DFT results

Cl1 N1 Os2 P2 (space group Pc)
functional: HSE06@PBE
computed E_gap: 0.86 eV

Mg3 O4 Zn1 (space group P3m1)
functional: DFT (LDA)
ε(0): 6.4